Simulation summary

| formula | space group | system | method | remark | result |
|---|---|---|---|---|---|
| trinickel aluminide (Ni3Al) | Pm-3m, No. 221 | Al randomly substituted for Ni, 8% Ni-site defects, equivalent to 5.8 in every 100 lattice sites, spins initialized ferromagnetically | r²SCAN on PBEsol geometries | any ferromagnetism of this host is weak, and may not be real; this functional tends to overestimate metals' moments | N(E_F) 0.53 states/(eV atom) |
| Zr-alloyed PbTiO3 perovskite with 4 Zr on the Ti sublattice per 8 formula units | - | single SQS, fully relaxed, space group Cc, pseudocubic a ≤ b ≤ c | DFT (PBEsol) | the same calculation in r2SCAN+rVV10 missed its lab check; the cell is polar, so this may be a frozen ferroelectric's response | a-axis soft-mode frequency 59 cm-1; soft-mode frequency (E ∥ b) 76 cm-1; polar soft-mode frequency ω_SM along c 76 cm-1; soft-mode fraction of the ionic dielectric constant along a 0.53; relative weight of the soft mode in the phonon part of the permittivity (E ∥ b) 0.31; c-axis soft-mode contribution normalized to the c-axis ionic dielectric constant 0.31 |
| rock-salt lead(II) selenide | Fm-3m, No. 225 | lead-site iron | r²SCAN+rVV10 with HSE06 band edges | this method missed its lab check | most positive thermodynamically stable charge state 1 e; lowest stable defect charge state 0.00 e |
| adsorbed Ag monomer at a type-B step (triangular microfacet) on Pd(111) | - | - | transition-state theory on RPBE with PBEsol's prefactor | the same calculation in r2SCAN+rVV10 missed its lab check on barriers; the slab's magnetism may be an artefact | per-path rate constant for hopping along the foot of the step at 25 °C 2.1e+07 s⁻¹; per-path rate constant for hopping along the foot of the step at 100 °C 2.1e+08 s⁻¹; per-path rate constant for hopping along the foot of the step at 250 °C 2.7e+09 s⁻¹; per-path rate constant for hopping along the foot of the step at 400 °C 1.2e+10 s⁻¹ |
| cubic yttrium(III) oxide | Ia-3, No. 206 | defect pair of an oxygen self-interstitial and yttrium-site zirconium, charge 0, spin 1/2, on the Y site with 6 O at a mean 2.28 Å, about C1 symmetry, nucleus: Zr with 7 O at 2.12 to 2.25 Å, part of the defect, 2.12 Å from the atom with the most spin | hybrid DFT (HSE06) | this charge is never the stable one; the isotropic part is numerically unsure by about 3 MHz; the isotropic part lacks core polarization | a_iso(⁹¹Zr) 15.0 MHz |
| interstitially incorporated Co in amorphous Ge2As3Se5 | - | ground-state site in each structural model, averaged over models | HSE06 on r²SCAN geometries | not checked against measurements; a learned potential made the glass; the guest binds to a flaw of the glass in some cells | double donor level (2+/+) above E_v 0.09 eV; transition level (+/-) above E_v 1.05 eV |
| O vacancy plus added NH near the interface between amorphous HfO2 and the amorphous SiO2 beneath it | - | within non-crystalline HfO2, 1.2 Å from interface no. 1 | hybrid DFT (HSE06) | one site in one model; the passivant doesn't stay bonded at the defect | total spin magnetic moment (q = +2) 0.00 Bohr magnetons |
| cubic (zinc-blende) ZnS(110) with H2S adsorbed two-thirds molecularly and one-third dissociatively as SH and H, at one molecule per surface Zn site | - | band of the S-H stretch of weakly hydrogen-bonded SH2 bonded to Zn (the lower in wavenumber of 2 such; one mode per cell) at the reacting site after the step S-H* + MoO2Cl2 → S-MoO2Cl* + HCl, 1.2 nm² surface cell | r²SCAN+rVV10 | the product may have lower forms; rough for a hydrogen-bonded group | Morse-corrected vibrational frequency 2243 cm-1 |
| ruthenium metal (Ru) | P63/mmc, No. 194 | cleavage along a (0001) plane doped with Co at Ru sites, 1 Co per 3 primitive in-plane unit cells (planar density 5.26 × 10¹⁴ cm⁻²), electrically neutral cell, fracture plane between layers initially 2.13 Å apart | PBEsol on rescaled r²SCAN geometries | not checked against measurements; may be of another magnetic state | change in rigid work of separation per Co atom relative to the pure crystal -0.23 eV; ideal cleavage strength (rigid separation, estimated at the opening where the r2SCAN stress peaks) 40.8 GPa; peak traction change Δσ_max/σ_max,0 relative to the pure crystal (estimated at the r²SCAN peak opening) -3.1 % |
| antipolar o-ZrO2 (Pbca) with 3.12% of cation sites occupied by Mg and 6.25% by Nb | - | fully relaxed, single Zr29Nb2MgO64 SQS | HSE06 on r²SCAN+rVV10 geometries | not checked against measurements | relative energy with respect to the ferroelectric Pca2_1 phase -5.8 meV per formula unit |
| bilayer of PtSSe (S-Pt-Se from the bottom) sliding from AbC AbC to AbC BcA stacking | - | stacking sequence read from the bottom up, capital letters denote anions | DFT-LDA | not checked against measurements; the LDA lacks long-range dispersion | interlayer binding energy for AbC AbC stacking 20.99 meV/Å² |
| crystalline GaAlAs2 (P-4m2) with 3.4×10²⁰ cm⁻³ of Mg impurities at 3.12% Ga-site occupancy | - | ordered alloy, neutral dopants in a periodic supercell, undoped r2SCAN lattice parameters, without SOC | DFT (r2SCAN) | the same calculation in HSE06 missed its lab check | c-axis optical mass m*_opt (undoped host, rigid bands, same hole concentration) 0.465 m0; Drude optical mass transverse to c for the rigid valence bands of the undoped host with the same number of holes 0.469 m0 |
| (0001) face of 4H-SiC with each surface silicon capped by a single OH group | - | band of the Si-O stretch of OH bonded to Si (the higher in wavenumber of 2 such; one mode per cell) at the reacting site before the step O-H* + Hf(NMe2)4 → O-Hf(NMe2)3* + HNMe2, 1.0 nm² surface cell | rev-vdW-DF2 | not checked against measurements; an idealized termination | out-of-plane IR intensity per cell 200 km/mol |
| reconstructed β-Si3N4(0001) surface, free of adsorbates | - | one impact of a neutral 75 eV Ar atom, incident along the normal, aimed at a point 0.1 Å from the highest Si atom, on a line that passes 0.10 Å from Si 0.6 Å below the top and 1.66 Å from N at the top, slab at 0 K, at the moment of the greatest force on the projectile | r²SCAN+rVV10 on r²SCAN geometries | not checked against measurements; one trajectory, not a mean | E_pot relative to the resting slab plus the isolated projectile 37.29 eV |
| a-InGaZnO4 with interstitial O | - | site hosting a peroxide anion at net defect charge 0, cation–O distances 1.88 Å (Ga) and 2.07 Å (Zn) for one atom, 2.00 and 2.22 Å (both Zn) for the other | DFT (r2SCAN) | a learned potential made the glass; not checked against measurements, and a related check on crystals missed; a single hole may be bound too weakly; one site in one model; includes a lasting rearrangement of the glass; a lower form of another sort isn't counted | correlation energy U -0.26 eV |
| clean (111) surface of aluminum | - | N atom (bonded to 2 C and Zr, and to Al of the surface; one of 2 alike) of intact adsorbed Zr(NMe2)4, adsorbate coverage of 0.91 per nm² | r²SCAN ΔSCF on r²SCAN+rVV10 geometries | its lab check passed, but had no case like this | N 1s binding energy (referenced to the Fermi level, calibrated to one measured line) 398.64 eV |